crystal & case & method & remark & E$_{bind}$(H) referenced to H interstitial 2.4 Å deep in a-SiO$_{2}$, E$_{F}$ = E$_{V}$ of Si, positive for binding [eV] & H binding energy, E$_{F}$ at the center of the Si band gap, reference interstitial H 2.4 Å into amorphous SiO$_{2}$, positive when bound [eV] \\
\hline
O vacancy with added H near the interface of Al-doped HfO$_{2}$/SiO$_{2}$ on Si(001) & 0.5 Å into the amorphous SiO2 from interface 2, the first interface of SiO2 with HfO2 & DFT (r2SCAN) & one site in one model; includes a wider rearrangement of the stack; not checked against measurements & 0.30 & -0.45 \\